First-principles data

KCdCrCl6 (P-31c) by r²SCAN+U+rVV10 => mean combined spin moment of each Cr atom and the polarization it induces 3 Bohr magnetons
MoTiAgO6 (No. 1) by DFT (r2SCAN) => mean combined spin moment of each Ag atom and the polarization it induces 0.79 Bohr magnetons
FeMn5O12 (No. 12) by r²SCAN+U+rVV10 => mean combined spin moment of each Fe atom and the polarization it induces 2 Bohr magnetons
OsK3Cs2O6 (No. 12) by DFT (r2SCAN) => mean combined spin moment of each Os atom and the polarization it induces 1 Bohr magnetons
TlMnTc2O8 (C2/m) by DFT (r2SCAN) => mean combined spin moment of each Mn atom and the polarization it induces 3.99 Bohr magnetons
FeSrF4 (No. 15) by r²SCAN+U => mean combined spin moment of each Fe atom and the polarization it induces 4 Bohr magnetons
MnSr2N2 (No. 12) by DFT (r2SCAN) => mean combined spin moment of each Mn atom and the polarization it induces 2.26 Bohr magnetons
YGdI6 (No. 5) by r²SCAN+rVV10 => mean combined spin moment of each Gd atom and the polarization it induces 7 Bohr magnetons
Pt5Pd6Rh (No. 71) by DFT (r2SCAN) => mean combined spin moment of each Rh atom and the polarization it induces 1.24 Bohr magnetons
Cr4RbO8 (No. 87) by DFT (r2SCAN) => mean combined spin moment of each Cr atom and the polarization it induces 2.25 Bohr magnetons
CuAgPO4 (No. 82) by r²SCAN+U => mean combined spin moment of each Cu atom and the polarization it induces 1 Bohr magnetons
Zn5Rh6Cr (No. 65) by DFT (r2SCAN) => mean combined spin moment of each Cr atom and the polarization it induces 2.36 Bohr magnetons